rutile TiO2–GeO2 with (100) superlattice ordering, repeating sequence of 3 then 1 cation planes, unstressed cell by HSE06 on r²SCAN+rVV10 geometries (remark: not checked against measurements) → energy relative to 0.75 rutile TiO2 + 0.25 rutile GeO2 14.4 meV per formula unit